DFT results

OH-terminated amorphous SiO₂ (4.1 OH nm⁻²), triethylaluminium adsorbed on a full inhibitor layer of (dimethylamino)trimethylsilane (bound by SiMe3(NMe2) + H* → SiC3H9* + C2H7N; 2.8 per nm²), less one molecule per cell,, 1.45 nm² of surface per supercell by transition-state theory on r2SCAN+rVV10 (remark: not checked against measurements; one patch of a glass that a learned potential made; the slab has a lower form; with estimated vibrations) → activation energy of non-dissociative desorption at 250 °C (Arrhenius) 1.03 eV, log10(ν_des / s⁻¹) for desorption of the intact molecule at 250 °C 19.4, log10(k_des/s⁻¹) for molecular desorption at 150 °C 7.1, log10(k_des/s⁻¹) for molecular desorption at 250 °C 9.5, log10(k_des/s⁻¹) for molecular desorption at 350 °C 11.1